{"formula": "Rh8Ca3B6", "sg": "Fmmm", "case": "dilute Mn impurity", "xc": "r2SCAN", "remark": "it replaces Ca; with a chemical potential of -1.84 eV for the replaced atom", "enthalpy of dissolution of the solute from its elemental form [eV]": 0.07}
{"formula": "Ti5Si", "sg": "R32", "case": "dilute La solute", "xc": "r2SCAN", "remark": "it replaces Si; with a chemical potential of -2.14 eV for the replaced atom", "enthalpy of dissolution of the solute from its elemental form [eV]": 2.12}
{"formula": "Nb7BaO9", "sg": "P4/mmm", "case": "dilute Cu impurity", "xc": "r2SCAN", "remark": "it replaces Nb; with a chemical potential of -0.13 eV for the replaced atom", "enthalpy of dissolution of the solute from its elemental form [eV]": 2.21}
{"formula": "niobium", "case": "dilute Au impurity", "xc": "r2SCAN", "remark": "it replaces Nb", "enthalpy of dissolution of the solute from its elemental form [eV]": -0.80, "dissolution enthalpy under solute-saturated conditions [eV]": -0.17, "solute-induced volume change [Å³ per solute atom]": -2.3, "vacancy–solute binding energy at the most strongly binding neighbor site [eV]": 0.34}
{"formula": "OsPbO3", "sg": "Fd-3m", "case": "dilute Co impurity", "xc": "r2SCAN", "remark": "it replaces Os; with a chemical potential of 0.0 eV for the replaced atom", "enthalpy of dissolution of the solute from its elemental form [eV]": -0.96}
{"formula": "AlTiN2", "sg": "P4/mmm", "case": "dilute Cu solute", "xc": "r2SCAN", "remark": "it replaces Al; with a chemical potential of -2.23 eV for the replaced atom", "enthalpy of dissolution of the solute from its elemental form [eV]": -0.70}
{"formula": "stannite ZnCu2GeTe4", "case": "dilute P impurity", "xc": "r2SCAN+rVV10", "remark": "it replaces Te; with a chemical potential of -0.14 eV for the replaced atom", "enthalpy of dissolution of the solute from its elemental form [eV]": 0.22}
{"formula": "In8SbAs7", "sg": "F-43m", "case": "dilute Cu impurity", "xc": "r2SCAN+rVV10", "remark": "it replaces In; with a chemical potential of -0.4 eV for the replaced atom", "enthalpy of dissolution of the solute from its elemental form [eV]": 1.29}
{"formula": "GaPd2Sc", "sg": "Fm-3m", "case": "dilute Cu impurity", "xc": "r2SCAN", "remark": "it replaces Pd; with a chemical potential of -0.85 eV for the replaced atom", "enthalpy of dissolution of the solute from its elemental form [eV]": 0.18}
{"formula": "Ti3SiN", "sg": "Cmcm", "case": "dilute Co impurity", "xc": "r2SCAN", "remark": "it replaces Si; with a chemical potential of -2.0 eV for the replaced atom", "enthalpy of dissolution of the solute from its elemental form [eV]": -0.09}
{"formula": "C16 copper dialuminide", "case": "dilute In impurity", "xc": "r2SCAN", "remark": "it replaces Al; with a chemical potential of 0.0 eV for the replaced atom", "enthalpy of dissolution of the solute from its elemental form [eV]": 0.66}
{"formula": "beta-brass (CuZn)", "sg": "Pm-3m", "case": "dilute Si solute", "xc": "r2SCAN", "remark": "it replaces Zn; with a chemical potential of -0.18 eV for the replaced atom", "enthalpy of dissolution of the solute from its elemental form [eV]": 0.13}